First-principles data

With LDA, we obtain for ordered GeMgSe₀.₅STe₀.₅ in Cm (remark: doubtful: it includes the strain energy of another functional's geometry) a mixing energy relative to Ge₂Mg₂S₃Te and Ge₂Mg₂Se₃Te in the Cm structure of -0.097 meV per atom.